Computed values

DFT (r2SCAN) predicts that Ca3SeC3 in P-6m2 (under uniaxial strain of -1.5% in the [0001] direction) (remark: without LO-TO splitting) has a top zone-centre optical mode of 1742 1/cm.
PET-OMAD-S (machine-learned potential) gives Ti2TaMo3 in Cmmm (+2% uniaxial strain along [100]) (remark: without LO-TO splitting) a top zone-centre optical mode of 271 1/cm.
hybrid DFT (HSE06) predicts that Ca3Se2Te in P-3m1 (remark: without LO-TO splitting) has a top zone-centre optical mode of 246 1/cm.
hybrid DFT (HSE06) gives Sn4SSe2Te in P2/m (remark: without LO-TO splitting) a top zone-centre optical mode of 158 1/cm.